First-principles data

clean W(110), N atom (bonded to 3 W of the surface) of reacted NF3 (split into N (on W) and 3 × F (on W)), coverage 0.88 per nm² / r2SCAN+rVV10 (remark: other products may be lower) / shortest bond length N-W (to the surface) 1.96 Å / longest bond length N-W (to the surface) 2.03 Å / height above the adsorbate-free surface's top heavy atom 1.2 Å